First-principles data

With r2SCAN, we obtain for a neutral vacant germanium site (site 1 of 5) in monoclinic SnGe5Se3Te3 (space group Cm, No. 8) (36-atom cell) an average displacement of first-nearest-neighbor atoms away from the defect site of 0.059 angstrom and a greatest distance moved by any host atom of 0.438 angstrom. Calculations on a neutral vacant tellurium site (site 3 of 3) in trigonal ordered Cd0.875Zn0.125Se0.625Te0.375 (space group P3m1, No. 156) (48-atom cell, from the pure elements) with r2SCAN yield a defect formation enthalpy ΔHf of 2.43 eV. Calculations on the (100) surface of tetragonal LaSnSe (space group P4/nmm, No. 129) (16.7 Å film) with LDA (VWN) (remark: doubtful: it includes the strain energy of another functional's geometry) yield a surface energy σ of 0.97 J/m^2. Calculations on a freestanding sheet of monoclinic CdPSe2S (space group C2/m, No. 12) (2 layers) with rVV10 yield a conduction band minimum below the vacuum level of 4.70 eV. With PBEsol, we obtain for a neutral vacant copper site (next to 3 Ag and 9 Cu) in trigonal Ag3Cu2Al3 (space group P3m1, No. 156) (32-atom cell, from the pure elements) a defect formation enthalpy ΔHf of 0.87 eV. Calculations on orthorhombic PtPdAl (space group Pnma, No. 62) with OFR2 yield a density of states within about 0.4 eV of the Fermi energy of 0.339 states/eV per atom. Calculations on a cobalt substitutional on bismuth in tetragonal zircon BVO (space group I4_1/amd, No. 141) (1 in 8) with PBEsol (remark: doubtful) yield a calculated maximum gap around the Fermi energy of 0.798 eV. With HSE06, we obtain for the (100) surface of Y2Sc2Ge2N (space group I4/mmm) (6.4 Å film) (remark: doubtful: it includes the strain energy of another functional's geometry) a surface energy σ of 1.56 J/m^2. Calculations on tetragonal ordered ZnSe0.25S0.5Te0.25 (space group I-4, No. 82) with PBEsol yield a harmonic mean of the directional hole effective masses of 0.308 m_0, a G_VRH of 30.11 GPa, a polycrystalline Young's modulus (Hill) of 78.63 GPa, a highest zone-center phonon frequency of the computed cell of 308.6 1/cm, a formation energy referenced to the I-42m phases of Zn4Se3Te and Zn4S3Te of -1.640 meV atom⁻¹ and a Voigt-Reuss-Hill Poisson ratio ν_VRH of 0.306. Calculations on hexagonal BaCa3Pd (space group P6_3/mmc, No. 194) with PET-MAD-S 1.6 (machine-learned potential) (remark: without LO-TO splitting) yield a highest phonon wavenumber at q = 0 (without LO–TO splitting) of 196 1/cm. Calculations on orthorhombic Ta2NbW13 (space group Amm2, No. 38) with SCAN yield a density of states within about 0.4 eV of the Fermi energy of 0.379 states/eV per atom. Calculations on the (001) surface of NbCuSn (space group Pnma) (11.8 Å film) with r2SCAN+SOC yield a density of states within about 0.2 eV of the Fermi energy of 0.475 states/eV per atom.